First-principles data

cristobalite-like GeSe2 in I-42d, Pb on Ge's site
functional: DD-RSH-CAM
remark: a charge may not be stable; a further charge may be stable
most positive stable charge state: 2 e